Calculated properties

We ran r²SCAN on a W dopant on a Zr site in monoclinic ZrO2 (No. 14) (total spin moment of 2 μB in the 0 charge state and 3 μB in the -1 charge state) (remark: this method missed its lab check) and found that its (0/−1) acceptor level above the valence band is 4.14 eV and its (0/−1) acceptor level below the conduction band is 0.01 eV. When interstitial N in a stack of monoclinic HfO2(010) between W(110) electrodes with 5.6 more O per nm² (distance to the outermost electrode plane 1.7 Å, interface 1, sheet density 9.4×10¹³ cm⁻²) is calculated with r²SCAN (remark: one site in one model; the defect moves or rebonds away from this site), the number of electrons the electrode gains from the defect, from Bader analysis is -1.29, the nearest-neighbour distance of the N atom (N–W) is 1.97 Å and the Bader partial charge of N is -1.55 e. When a Ga atom (bonded to 4 O; 3.86 Å from the defect) at an O vacancy (charge +2; the missing O was bonded to 4 In; nearest metals In at 2.4 Å, Ga at 2.4 Å, In at 2.6 Å, In at 2.7 Å and In at 2.7 Å) in amorphous In-Ga-Zn oxide (In:Ga:Zn = 3:1:1) is calculated with LAK on r2SCAN geometries (remark: such values missed their lab check; a learned potential made the glass; the structure isn't a minimum in HSE06), the ⁷¹Ga NMR quadrupolar coupling parameter C_Q is 17.4 MHz. When atomic F adsorbed on fluorinated rutile TiO2(110), with 5.2 terminal F and 5.2 bridging F per nm² (surface concentration 0.87E14 cm-2) is calculated with ωB97M-V//r2SCAN+rVV10 (remark: not checked against measurements; depends on the slab's thickness; the surface is metastable, as it has a lower form; a bond of the surface opens), the adsorbate binding energy Eb (more negative = stronger binding) is -1.86 eV and the adsorption energy with respect to 1/2 F2(g) is -1.05 eV. When the reaction SiFCH3* → CH3* + SiF* on Si-terminated PtSi(011) (axes b < a < c) is calculated with optB88-vdW//rev-vdW-DF2 (remark: the same calculation in rev-vdW-DF2 missed its lab check), the forward activation barrier from the adsorbed reactant is 1.17 eV. When F on O's site next to a vacancy of O in Si2N2O (Cmc21) (charge -1, atom: Si with 1 F at 1.77 Å, 3 N at 1.79 to 1.93 Å and 1 Si at 2.44 Å, 1.2 Å from the defect) is calculated with r2SCAN ΔSCF (remark: such values missed their lab check; the frozen core may make Si's shifts 10 to 20% too large), the Si 2p binding energy shift with respect to the pristine bulk is -1.27 eV, the initial-state term of ΔEB(Si 2p) (defective minus perfect crystal) is -0.74 eV and the core-hole screening component of the silicon 2p XPS chemical shift vs. the defect-free crystal is -0.53 eV. When a Ga atom (bonded to 3 N at 1.98 to 2.01 Å and 1 Si at 2.52 Å; 0.0 Å from the defect's centre; 0.5 Å into the GaN from the interface at the Ga face (0001) of GaN) at a Ga dangling bond (backed by three N) (charge -1; 0.5 Å into the GaN from the interface at the Ga face (0001) of GaN) in a stack of Si3N4/GaN system (polar GaN orientations) is calculated with PBEsol ΔSCF on HSE06 geometries (remark: atoms' shifts narrowly missed their lab check; one small model of the interface; the defect has rebonded away from its first site), the ΔBE(Ga 2p) vs. the interior average of defect-free GaN is -0.48 eV, the initial-state part of ΔEB(Ga 2p) w.r.t. the mean EB of interior sites in GaN with the defect absent is -0.26 eV and the final-state contribution to the Ga 2p binding-energy shift relative to the mean line inside defect-free GaN is -0.22 eV. When an N atom (in H8NSi3; bonded to 3 Si, and to Zn of the surface) of reacted trisilylamine (split into H8NSi3 (on O and Zn) and H (on Ga)) on bare a-InGaZnO4 (areal coverage of 0.86 per square nanometer) is calculated with r2SCAN ΔSCF on r2SCAN+rVV10 geometries (remark: its lab check passed, but had no case like this; one small patch, and a learned potential made the glass; other products may be lower), the nitrogen 1s ionisation energy referred to the adsorbate-free surface's vacuum level after calibration against a single measured line is 404.62 eV. We ran transition-state theory on RPBE with r2SCAN+rVV10's prefactor on an Ir self-adatom at a close-packed step on Ir(100) (remark: the same calculation in r2SCAN+rVV10 missed its lab check on barriers) and found that its hop frequency per pathway for crossing the descending step at 25 °C is 6.2e-10 s⁻¹, its hop frequency per pathway for crossing the descending step at 100 °C is 1.3e-05 s⁻¹, its hop frequency per pathway for crossing the descending step at 250 °C is 1.2 s⁻¹ and its hop frequency per pathway for crossing the descending step at 400 °C is 630 s⁻¹. We ran ωB97M-V/SMD//B3LYP-D4 on the intermediate in the aqueous oxidation of the In-N bond of InCl2(H2O)-NH2 (a cluster model of InN) by H2O2 (3 further explicit waters, etchant at 1 mol/L, multistep oxidation; at this point: with the bond whole and a new group other than water on the metal) and found that its Wiberg bond order between the central In and the leaving N is 0.34, its q_IAO(central In) is 1.31 e and its IAO partial charge of the leaving nitrogen atom is -0.81 e. When the band of the antisymmetric C-H stretch of CH3 bonded to N (the higher in wavenumber of 2 such; 3 modes per cell) at the reacting site after the step N-H* + Hf(NMe2)4 → N-Hf(NMe2)3* + HNMe2 on (0001) face of beta-Si3N4 carrying 6.0 NH2 sites and 6.0 NH sites per nm² (supercell cross-section 1.5 nm²) is calculated with rev-vdW-DF2 (remark: not checked against measurements; the product may have lower forms), the IR band intensity per simulation cell (electric field along the surface normal) is 3.0 km/mol. When a surface C atom (bonded to 2 H and Si, and to C of the adsorbate; 0.3 Å below the adsorbate-free surface's top heavy atom) beside reacted CF2 (turned into CHF2 (with H from the slab, on C)) on α-cristobalite SiO2(101) with 2.4 OSiMe3 and 2.4 OH per nm² (coverage 0.61 per nm²) is calculated with HSE06 ΔSCF on r2SCAN+rVV10 geometries (remark: its lab check passed, but had no case like this; one of several forms of this termination; other products may be lower), the carbon 1s ionisation energy referred to the adsorbate-free surface's vacuum level after calibration against a single measured line is 289.76 eV.